{"compound": "Al4Si4As3P", "space_group": "Cm", "method": "rev-vdW-DF2", "remark": "doubtful: it includes the strain energy of another functional's geometry", "energy of mixing from AlSiP and AlSiAs in the P3m1 structure [meV/atom]": 1.325}